formula & space group & system & method & result \\
\hline
tetragonal Sc$_2$InN$_3$ & P4/nmm, #129 & no spin & r²SCAN & mass density 4.33 g/cm3; E$_{coh}$ 5.51 eV atom⁻¹; electronic density of states at the Fermi level N(E$_F$) 0.176 per eV per atom \\
hexagonal BeMoN$_2$ & P6$_3$mc, #186 & - & derived from r2SCAN and from AFQMC on cohesion (with the RPA's size correction) & AFQMC cohesive energy density 0.667 eV/Å³ \\
monoclinic Ac$_2$NI$_3$ & C2/m, #12 & - & G₀W₀@r2SCAN & calculated direct–fundamental quasiparticle gap difference (G₀W₀, electron–hole interaction neglected) 0.35 eV \\
triclinic Hf$_2$TeO$_6$ & P-1, #2 & - & r2SCAN+rVV10 & total magnetic moment per atom 0.00 μB/atom \\
monoclinic Mo$_2$B$_2$O$_9$ & P2$_1$/c, #14 & - & r²SCAN & total magnetic moment per atom 0.00 μB/atom \\
hexagonal Zn$_3$O$_2$Se & P-62m, #189 & - & r2SCAN+rVV10 & total magnetic moment per atom 0.00 μB/atom \\
orthorhombic GeVO$_4$ & Cmmm, #65 & - & r²SCAN & atomic volume 9.5 Å^3/atom \\
orthorhombic MgGaNOF$_6$ & Ima2, #46 & - & HSE06 & calculated smallest direct gap 4.73 eV; calculated fundamental gap including spin–orbit effects 4.66 eV \\
CoSc2VN4 & P21/c & - & r²SCAN & atomic volume 9.9 Å^3/atom \\
trigonal C$_3$HBN & P-3m1, #164 & - & r2SCAN+rVV10 & mass density 2.31 g/cm3; energy above the convex hull of competing phases 30 meV/atom; E$_{coh}$ 6.59 eV atom⁻¹; electronic density of states at the Fermi level N(E$_F$) 0.02 per eV per atom \\
trigonal Al$_2$Mo$_4$O$_9$ & P-3, #147 & - & r2SCAN+U & formation energy -2.39 eV atom⁻¹ \\
BaSe & Pm-3m & compare: structure & LDA against the same structure relaxed again & ΔE (LDA) relative to the lower-lying structure reported for this attempt 128 meV/atom \\